Calculated properties

Pca2₁ HfO₂ with Sc on 6.25% and P on 6.25% of the cation sites, unstressed, one Hf₂₈Sc₂P₂O₆₄ SQS, uniform polarization inversion, SA-type oxygen displacement across the cation planes, Pbcm structure on the path by LDA (remark: not checked against measurements) => polarisation switching barrier 162.8 meV per formula unit, energy difference between the reversed and initial states at fixed dopant positions 0.5 meV per formula unit, P_sp (half the switching charge along c) 80.6 μC cm⁻²